Calculated properties

Crystal & Space group & Case & experiment & Theory & Remark & CBM depth below vacuum [eV] \\
\hline
3R-MoSe2 & - & 2D slab, 2-layer stack & - & r2SCAN+rVV10 & doubtful & 3.99 \\
CdHgSSe(11-20) slab & R3m, no. 160 & 6.5 Å thin film & - & PBE & - & 4.46 \\
wurtzite GaP & P63mc & (10-10) surface, 10.0 Å film & GaP (F-43m): electron affinity = 4 eV (300 K) & r2SCAN+D3(BJ) & - & 3.77 \\
rutile SnO2 & P42/mnm & (001) surface, 6.5 Å film & SnO2 (P42/mnm): electron affinity = 4.8 eV & PBE & - & 6.18 \\